Simulation summary

Calculations on the H-WSTe/WSe2 heterobilayer with AbA CaC stacking (top layer S-W-Te from the bottom up) (site letters run upward, cations lowercase and anions uppercase, layers constrained to equal in-plane lattice constants) with HSE06-D3(BJ) on r2SCAN+rVV10 geometries (remark: not checked against measurements; sensitive to the layer spacing, which this method didn't relax) yield an energy relative to AbA BcB stacking of 11.86 meV per unit cell.
With LDA, we obtain for the H-MoSTe/WSe2 heterobilayer with AbA CaC stacking (top layer S-Mo-Te from the bottom up) (site letters run upward, cations lowercase and anions uppercase, layers constrained to equal in-plane lattice constants) (remark: not checked against measurements) an energy relative to AbA BcB stacking of 14.08 meV per unit cell, an interlayer spacing between the facing atomic planes of 2.953 Å, an electrostatic potential step (vacuum above minus below) of 1378.6 mV, an interlayer shear mode of rigid layers of 17.1 cm-1 and an interlayer breathing mode of rigid layers of 29.1 cm-1.
With r2SCAN+rVV10, we obtain for a parallel bilayer of H-MoTe2 midway between AbA BcB and AbA CaC stacking (with -4% biaxial strain applied, stacking notation starts at the bottom, capitals mark anions) (remark: not checked against measurements) an energy relative to AbA BcB stacking of 14.79 meV per unit cell and an interlayer spacing between the facing atomic planes of 3.777 Å.
With r2SCAN+rVV10, we obtain for a parallel bilayer of MoSe2 with its upper layer shifted 1/6 of the cell's long diagonal from AbA AbA stacking (at +1% biaxial strain, sites lettered from the bottom, anions in capitals, AbA BcB is at 1/3) (remark: not checked against measurements) an energy relative to AbA BcB stacking of 47.22 meV per unit cell, an interlayer spacing between the facing atomic planes of 3.608 Å and an electrostatic potential step (vacuum above minus below) of -8.5 mV.
With HSE06-D3(BJ) on r2SCAN+rVV10 geometries, we obtain for a parallel bilayer of WS2 in AbA AbA stacking (at +4% biaxial strain, sites lettered from the bottom, anions in capitals) (remark: not checked against measurements; sensitive to the layer spacing, which this method didn't relax) an energy relative to AbA BcB stacking of 131.33 meV per unit cell.
Calculations on a parallel bilayer of WSe2 in AbA AbA stacking (at +4% biaxial strain, sites lettered from the bottom, anions in capitals) with HSE06-D3(BJ) on r2SCAN+rVV10 geometries (remark: not checked against measurements; sensitive to the layer spacing, which this method didn't relax) yield an energy relative to AbA BcB stacking of 153.98 meV per unit cell.
With rev-vdW-DF2, we obtain for a bilayer of WSSe (Se-W-S from the bottom) on MoSSe (S-Mo-Se from the bottom) midway between AbA BcB and AbA CaC stacking (site letters run upward, cations lowercase and anions uppercase, layers constrained to equal in-plane lattice constants) (remark: not checked against measurements; sensitive to the choice of valence shells) an energy relative to AbA BcB stacking of 14.33 meV per unit cell and an interlayer spacing between the facing atomic planes of 3.335 Å.
With HSE06-D3(BJ) on r2SCAN+rVV10 geometries, we obtain for a parallel bilayer of WS2 on MoS2 in AbA AbA stacking (site letters run upward, cations lowercase and anions uppercase, layers constrained to equal in-plane lattice constants) (remark: not checked against measurements; sensitive to the layer spacing, which this method didn't relax) an energy relative to AbA BcB stacking of 118.22 meV per unit cell.
Calculations on a bilayer of MoSSe (S-Mo-Se from the bottom) with its upper layer shifted 5/12 of the cell's long diagonal from AbA AbA stacking (sites lettered from the bottom, anions in capitals, AbA BcB is at 1/3) with r2SCAN+rVV10 (remark: not checked against measurements) yield an energy relative to AbA BcB stacking of 9.55 meV per unit cell, an interlayer spacing between the facing atomic planes of 3.231 Å and an electrostatic potential step (vacuum above minus below) of 1358.7 mV.
Calculations on a parallel bilayer of MoSe2 on WSe2 midway between AbA BcB and AbA CaC stacking (site letters run upward, cations lowercase and anions uppercase, layers constrained to equal in-plane lattice constants) with LDA (remark: not checked against measurements) yield an energy relative to AbA BcB stacking of 20.34 meV per unit cell, an interlayer spacing between the facing atomic planes of 3.203 Å and an electrostatic potential step (vacuum above minus below) of -38.5 mV.
Calculations on a parallel bilayer of MoS2 midway between AbA BcB and AbA CaC stacking (at +4% biaxial strain, sites lettered from the bottom, anions in capitals) with optB86b-vdW (remark: not checked against measurements; sensitive to the choice of valence shells) yield an energy relative to AbA BcB stacking of 18.04 meV per unit cell and an interlayer spacing between the facing atomic planes of 3.095 Å.
Calculations on a bilayer of WSSe (Se-W-S from the bottom) on MoSe2 midway between AbA BcB and AbA CaC stacking (site letters run upward, cations lowercase and anions uppercase, layers constrained to equal in-plane lattice constants) with rev-vdW-DF2 in Quantum ESPRESSO on VASP's geometries (remark: not checked against measurements; sensitive to the choice of valence shells) yield an energy relative to AbA BcB stacking of 12.58 meV per unit cell.
With RPA@PBEsol on r2SCAN+rVV10 geometries, we obtain for monolayer WSe2 capped with one WSSe layer (Se-W-S, S facing up) in AbA CaC stacking order (site letters run upward, cations lowercase and anions uppercase, layers constrained to equal in-plane lattice constants) (remark: not checked against measurements; sensitive to the layer spacing, which this method didn't relax) an energy relative to AbA BcB stacking of 0.20 meV per unit cell.